Cd2 Hg1 S1 Se2 (#164)
functional: WC
589 nm reflectivity: 37.72 %
refractive index at 589 nm: 3.925
extinction coefficient κ (λ = 589 nm): 0.976
refractive index at 193 nm: 1.127
extinction coefficient κ (λ = 193 nm): 1.674

As1 Pb1 Pd5 (#123), -0.8% equibiaxial strain in (001)
functional: PBEsol
589 nm reflectivity: 63.65 %
refractive index at 589 nm: 2.859
extinction coefficient κ (λ = 589 nm): 4.070
refractive index at 193 nm: 1.577
extinction coefficient κ (λ = 193 nm): 1.768

MgAl2O4 spinel (#227), +0.75% strain applied along the [111] axis
functional: HSE06+BSE
589 nm reflectivity: 7.832 %
refractive index at 589 nm: 1.777
observed: MgAl2O4 (spinel, Fd-3m): refractive index = 1.727 (at 589 nm, depends strongly on impurities)

Al8 Co4 Ir1 Ni2 Pt1 (#42)
functional: r²SCAN
589 nm reflectivity: 44.11 %
refractive index at 589 nm: 2.279
extinction coefficient κ (λ = 589 nm): 2.358
refractive index at 193 nm: 2.347
extinction coefficient κ (λ = 193 nm): 2.042

N1 Pt1 S1 Sc1 (#123)
functional: revTPSS
remark: doubtful
589 nm reflectivity: 49.52 %
extinction coefficient κ (λ = 589 nm): 2.553

O6 Ta2 V1 (#136)
functional: PBEsol
remark: not the ground state
589 nm reflectivity: 12.23 %
refractive index at 589 nm: 1.716
refractive index at 193 nm: 2.047

simple hexagonal Si (P6/mmm), started as P6/mmm
functional: OFR2
589 nm reflectivity: 63.94 %
refractive index at 589 nm: 4.401
extinction coefficient κ (λ = 589 nm): 4.433
refractive index at 193 nm: 0.467
extinction coefficient κ (λ = 193 nm): 2.794
observed: Si (Fd-3m): refractive index = 3.42 (at 4000 nm)

ordered CuIn0.5Al0.5Se2 (#39)
functional: r²SCAN
589 nm reflectivity: 25.51 %
refractive index at 589 nm: 2.741
extinction coefficient κ (λ = 589 nm): 0.851
refractive index at 193 nm: 2.422
extinction coefficient κ (λ = 193 nm): 1.958

Se1 Ti1 (#62), -1.2% equibiaxial strain in (001)
functional: PBEsol
589 nm reflectivity: 47.82 %
refractive index at 589 nm: 2.920
extinction coefficient κ (λ = 589 nm): 2.649
refractive index at 193 nm: 2.033
extinction coefficient κ (λ = 193 nm): 2.466

Zr2Pt3Pd3 (Pmmm)
functional: PBEsol
589 nm reflectivity: 62.25 %
refractive index at 589 nm: 5.777
extinction coefficient κ (λ = 589 nm): 3.910
refractive index at 193 nm: 1.122
extinction coefficient κ (λ = 193 nm): 2.146

Co1 Sb1 Te1 (#31)
functional: r²SCAN
589 nm reflectivity: 52.22 %
refractive index at 589 nm: 4.840
extinction coefficient κ (λ = 589 nm): 2.532
refractive index at 193 nm: 1.341
extinction coefficient κ (λ = 193 nm): 2.130

ordered PbS0.25Se0.5Te0.25 (#67)
functional: PBEsol
589 nm reflectivity: 61.94 %
refractive index at 589 nm: 6.042
refractive index at 193 nm: 1.305
extinction coefficient κ (λ = 193 nm): 1.369

B11 TiAu, -3% equibiaxial strain in (110)
functional: TM
589 nm reflectivity: 55.06 %
refractive index at 589 nm: 3.801
extinction coefficient κ (λ = 589 nm): 3.284
refractive index at 193 nm: 1.223
extinction coefficient κ (λ = 193 nm): 2.545

Co1 Ir1 Ru1 (#25)
functional: r²SCAN-L
remark: doubtful
589 nm reflectivity: 75.94 %
refractive index at 589 nm: 3.072
extinction coefficient κ (λ = 589 nm): 5.873
refractive index at 193 nm: 0.863
extinction coefficient κ (λ = 193 nm): 2.060

Ge1 Ni1 (#194)
functional: r²SCAN
589 nm reflectivity: 54.89 %
refractive index at 589 nm: 2.677
extinction coefficient κ (λ = 589 nm): 3.196
refractive index at 193 nm: 1.378
extinction coefficient κ (λ = 193 nm): 2.158

Si2 V1 Zr2 (#127)
functional: PBEsol
589 nm reflectivity: 49.32 %
refractive index at 589 nm: 3.236
extinction coefficient κ (λ = 589 nm): 2.756
refractive index at 193 nm: 2.171
extinction coefficient κ (λ = 193 nm): 2.570